First-principles data

reaction Mo(CH2CHCH2)Cp(CO)2* → Mo(CH2CHCH2)(CO)2* + (Cp)* on Mo(321) by harmonic transition-state theory on rev-vdW-DF2 (remark: this method missed its lab check on barriers) => log10 of the reverse rate constant in s⁻¹ at 300 °C, per site at unit coverages -4.0
CH3CH2CHC/Ir(100) adsorption system by RPBE//rev-vdW-DF2 (remark: the same calculation in rev-vdW-DF2 missed its lab check) => energy of formation from CH4(g) and H2(g) 3.59 eV
amorphous indium gallium zinc oxide with an atomic ratio of In:Ga:Zn = 3:1:2, O atom (bonded to 2 In and 2 Zn; 4.00 Å from the defect) at two interstitial H from a split H2 (charge 0; as one H on metal and a hydroxyl; the metals nearest to either H are Zn at 1.6 Å, Zn at 1.9 Å, Ga at 2.3 Å, Zn at 2.5 Å and In at 2.7 Å) by HSE06 on r2SCAN geometries (remark: such values missed their lab check; a learned potential made the glass; includes a lasting rearrangement of the glass) => ¹⁷O C_Q 2.22 MHz
hydroxylated α-Al2O3(0001), with 15.3 bridging OH per nm², band of the symmetric Si-Cl stretch of Cl bonded to Si (mixed with the motion of the slab's own bonds; one mode per cell) at the reacting site after the step O-H* + SiCl4 → O-SiCl3* + HCl, 1.4 nm² cell by r2SCAN+rVV10 (remark: the product may have lower forms; less sure, as it couples to atoms that were held) => weight of the assigned motion in the band 56 %
initially bare Au(100), after adsorbing 8.9 F per nm², 1.34 nm² cell by r2SCAN+rVV10 (remark: a rebuilt layer, which a real surface needn't reach; from a provisional projection) => arithmetic mean of the F-Au ICOHP over added F atoms bonded to 2 Au -1.59 eV, mean F-Au bond order (ICOBI) for added F bonded to 2 Au 0.21
H_i near the HfO2/GaN(0001) interface, N-face (000-1) GaN/HfO2 interface 2, 5.1 Å on the GaN side, bonded to 1 N in charge state +1, to 3 Ga in charge state -1 by TASK (remark: one site in one model; one charge is only metastable; the same calculation in HSE06 missed its lab check) => thermodynamic charge transition level ε(+1/0) referenced to the GaN valence band maximum 3.87 eV
Si0.5Ge0.5(100)-p(2×2) buckled dimers + 13.1 O/nm² (adsorbed on the bare surface), removal of one surface atom as Si(g), 1.23 nm^2 surface supercell by r2SCAN+rVV10 (remark: not checked against measurements; a rebuilt layer, which a real surface needn't reach; an upper bound; one random arrangement of the alloy) => E_rem, lowest value among the sites found, any ligands sourced from the surface 6.82 eV
hafnium zirconium oxide HfZrO4 [Pc, monoclinic], O vacancy complexed with La at the Hf position, polar orthorhombic phase, Hf and Zr in alternate (001) planes, charge -2, spin 1/2, on the O site with 2 Hf and 1 Zr at a mean 2.11 Å, about C1 symmetry, nucleus: Zr with 7 O at 2.00 to 2.29 Å, with the most spin by PBEsol on HSE06 geometries (remark: hardly checked against measurements for such a metal; much of the isotropic part may be the PAW potential's error; the isotropic part is numerically unsure by about 3 MHz; the orbital term is left out, and may be large; the isotropic part lacks core polarization) => isotropic hyperfine parameter a for zirconium-91 17.6 MHz
amorphous indium gallium zinc oxide with an atomic ratio of In:Ga:Zn = 2:3:1, O atom (bonded to 3 Ga; 3.38 Å from the defect) at interstitial H (charge -1; as a hydroxyl; nearest metals Ga at 2.4 Å, Ga at 2.5 Å, In at 2.6 Å, Ga at 2.7 Å and In at 2.9 Å) by LAK on r2SCAN geometries (remark: such values missed their lab check; a learned potential made the glass; it may ionize in a larger cell; metals trap two of the electrons, and in HSE06 such forms are almost never as stable as charge +1) => ¹⁷O C_Q 5.41 MHz
gas-phase ligand exchange TaH3Cp2 + Zn(C2H5)2 → TaH2(C2H5)Cp2 + ZnH(C2H5) by transition-state theory with Eckart tunneling on r2SCAN-D4//ωB97X-D3(BJ) (remark: not checked against measurements; part of the path wasn't followed, so the barrier may be higher) => log₁₀[k∞(100 °C)/(cm³ molec⁻¹ s⁻¹)] -27.5, log₁₀[k∞(200 °C)/(cm³ molec⁻¹ s⁻¹)] -25.1, log₁₀[k∞(300 °C)/(cm³ molec⁻¹ s⁻¹)] -23.6, log₁₀[k∞(400 °C)/(cm³ molec⁻¹ s⁻¹)] -22.4
hexagonal La2O3, Co at the La position, total magnetic moment 4 μB for q = 0 and 3 μB for q = -1 by DFT (r2SCAN) (remark: the host also self-traps holes; such energies were too low in their lab check) => vertical transition energy for radiative hole capture, initial charge state -1 0.70 eV, vertical optical transition energy for hole ionization at q = 0 2.84 eV
3C-SiC [F-43m, cubic], Ag at the Si position, 3C polytype, charge +1, spin 1, about C3v symmetry, nucleus: Ag with 4 C at 2.13 to 2.14 Å, part of the defect, 2.13 Å from the atom with the most spin by DD-PBE0 on HSE06 geometries => net spin within the atom's Voronoi cell 0.283 electrons
a free-standing (211) film of 5 cation layers cut from antipolar orthorhombic (Pbca) HfO2, indexed on a 10.0 × 5.2 × 5.0 Å cell, with 4 × (O replaced by 2 F) on each face per 89 Å² cell by one-shot HSE06 on r2SCAN+rVV10 orbitals and geometries (remark: not checked against measurements; the k-mesh can miss a band edge) => IP (average of both sides) 9.06 eV, electron affinity referenced to the mean vacuum level of the two surfaces 2.94 eV, theoretical electronic band gap (counting any surface states) 6.13 eV
dissociation of adsorbed SiH2I2 into adsorbed SiH2I and I on CH2CHCH2-precovered Co/Si-terminated CoSi(100) (3.4 CH2CHCH2/nm²), cell cross-section 1.17 nm^2 by harmonic transition-state theory on rev-vdW-DF2 (remark: this method missed its lab check on clean surfaces' barriers; the layer rearranges into a higher form than its reference, and a lower one may exist; the barrier may be too high, as the path starts above the reactants' lowest state) => log10 of the reverse rate constant in s⁻¹ at 300 °C, per site at unit coverages -1.6
cubic GaAs, Ga vacancy complexed with Mg at the Ga position, charge -2, atom: Mg with 4 As at 2.55 to 2.73 Å, part of the defect by DFT (r2SCAN) => net Bader charge on Mg in the ground state 1.53 e
self-standing CeO2(111) film of 5 cationic layers derived from the bulk Fm-3m fluorite structure, surface oxygen replaced by chlorine (2 Cl per O), 1 O exchanged per side per 51 Å² by one-shot HSE06 on r2SCAN+rVV10 orbitals and geometries (remark: this method missed its lab check; the k-mesh can miss a band edge) => mean bulk-based ionization potential (IP) of the top and bottom surfaces 8.64 eV
amorphous Ga-Zn oxide (Ga:Zn = 1:2), O atom (bonded to 1 Ga and 3 Zn; 3.94 Å from the defect) at an O vacancy (charge 0; the missing O was bonded to 1 Ga and 3 Zn; nearest metals Zn at 1.7 Å, Zn at 1.8 Å, Zn at 1.9 Å, Ga at 3.0 Å and Zn at 3.2 Å) by LAK on r2SCAN geometries (remark: such values missed their lab check; a learned potential made the glass; includes a lasting rearrangement of the glass) => ¹⁷O C_Q -2.58 MHz
α-cristobalite SiO2(101) with 4.9 single silanols per nm², reaction O-BH2* + O3 → O-BH(OOOH)* (oxidant's insertion; following O-H* + BH3 → O-BH2* + H2; the grafted B is bonded to one O of the surface), 1.63 nm² cell by r2SCAN+rVV10 (remark: not checked against measurements) => adsorption energy before reaction (negative if bound) -0.34 eV, reaction energy from separated reactants to product -4.32 eV
the reaction Si2Cl6* → SiCl2SiCl3* + Cl* on Si-terminated CoSi2(111) precovered with 1.3 iPr-amd per nm², 1.49 nm² cell, iPr-amd: N,N'-diisopropylacetamidinate by rev-vdW-DF2 (remark: this method missed its lab check on clean surfaces' barriers) => reaction barrier measured from the adsorbed reactant 0.61 eV, apparent activation energy relative to the gas-phase reactant 0.09 eV
pristine NiAl(110), Cl atom (bonded to W) of intact adsorbed WCl6, 1.08 nm⁻² coverage by r2SCAN ΔSCF on r2SCAN+rVV10 geometries (remark: not checked against measurements; partly dissociated, with a bond stretched by over 18%; may be in another magnetic state; at best metastable, as a reacted form is lower; a charge-transfer final state, so the main line may lie higher) => BE(Cl 2p3/2) + Φ(adsorbate-free surface) − BE(Cl 2p3/2, Cl bonded to W in WCl6 gas) -3.45 eV, Cl 2p3/2 BE shift due to final-state effects, referenced to Cl bound to W in WCl6 vapor (WF of the adsorbate-free surface added to the BE) -1.97 eV
Be/Hf co-doped zinc-blende GaN (8.33% Be and 8.33% Hf, as fractions of cation sites), fully relaxed, single Ga40Be4Hf4N48 SQS by HSE06 on r2SCAN+rVV10 geometries (remark: this method missed its lab check) => theoretical electronic band gap (counting any defect levels) 3.19 eV
reaction Pt(Cp)* + H* → Pt* + CpH* on Pt(111) by r2SCAN+rVV10//rev-vdW-DF2 (remark: this method puts whole depositions too far uphill) => reaction energy with each species adsorbed separately 0.11 eV
reaction Cu(dmap)2* + H* → Cu(dmap)* + Hdmap* on Al/Cu-terminated θ-CuAl2(101), Hdmap: 1-dimethylamino-2-propanol, dmap: 1-dimethylamino-2-propoxide by RPBE//rev-vdW-DF2 (remark: a bond is so stretched that an adsorbate may be little more than its pieces; the barrier may be far too high, as the path may not begin at the reactant's lowest pose; only an estimate, as no saddle converged) => energy barrier measured from the isolated adsorbed reactants 0.79 eV
Ge(100)-p(2×2) (clean, buckled dimers), F atom (in F4W; bonded to W; F-W 1.93 Å; one of 2 alike) of the adsorbed product of the step WF5* → WF4* + F* (earlier: WF6 dissociates at its bond to F), 0.78 nm⁻² coverage by PBEsol ΔSCF on r2SCAN+rVV10 geometries (remark: its lab check passed, but had no case like this; the product may have lower forms; less sure, as electrons probably drifted into a level that the hole pulls down) => EB(F 1s) (adsorbate-free surface E_vac = 0, calibrated to one experimental line) 688.65 eV